{"compound": "As substituting for Si at the Σ3 (112)[1-10] symmetric tilt grain boundary in diamond-cubic Si", "system": "Si-site substitutional, d = 0.5 Å from the boundary plane, q = +1, 1 solute per 1.45 nm² of boundary area", "method": "r²SCAN", "remark": "not checked against measurements; no finite-size charge correction", "segregation energy from a substitutional site in bulk Si (negative if bound) [eV]": -0.09}